- silver (Fm-3m, #225), substitutional Pb solute on the Ag site at a coherent (111) twin boundary: r²SCAN (VASP) (remark: this method missed its lab check) Δγ per 1% of sites (dilute random solution estimate) -0.7 mJ/m²